YFeB2 (space group Pnma), (011) surface; r2SCAN; surface formation energy 2.02 J m⁻²
Pb2SiSe4 (space group P21/c); the study of doping limits (r2SCAN+rVV10, against HSE06's band edges); n-type doping limit below the conduction band minimum 0.55 eV
Ag2SiTe3 (space group Cmc21); r2SCAN+rVV10; E_form -0.06 eV per atom
rhombohedral CaGeF6 (space group R-3); r2SCAN+rVV10; shear modulus G 20 GPa; Young's modulus 46 GPa
trigonal Cu2BaSiS4 (space group P3_121); r2SCAN (remark: no self-trapped carrier was found); self-trapped hole (STH) binding energy 0.00 eV
orthorhombic V3NaO7 (space group Pnma); r2SCANh; calculated band gap 1.66 eV
Ag2SnTe2Se (space group Cmc21), interstitial Cu; the study of a defect (r2SCAN+rVV10, against HSE06's band edges); defect formation energy for a midgap Fermi level, minimized over the allowed atomic chemical potentials 0.58 eV; ΔE_f of the interstitial (E_F at mid-gap, μ of the pure element) 0.34 eV
SrZnF4 (space group I41/a); HSE06; calculated band gap 7.50 eV
Zn8Se7S (space group F-43m), As on Se's site; r2SCAN, against HSE06's band edges; depth of the deepest CTL from the closest band edge 0.76 eV; dopant acceptor ionisation energy from the valence-band edge 0.76 eV
Fe9O10 (space group P-1); r2SCAN+U+rVV10; highest magnetic moment on any atom 3.94 μ_B; μ_0M 0.00 T; E(lowest non-FM order) − E(FM) -51 meV per magnetic atom; vs experiment: Fe0.9O (alloy, Fm-3m): saturation magnetisation = 0.251 T (298 K, anomalous ferromagnetic-like off-stoichiometric sputtered film, antiferromagnetic in bulk, SQUID magnetometry)
hexagonal TlSb (space group P6_3mc); r2SCAN+rVV10; shear modulus G 17 GPa; Young's modulus 44 GPa
monoclinic InZn2Sr2 (space group C2/c), (110)-oriented surface; r2SCAN; workfunction 2.01 eV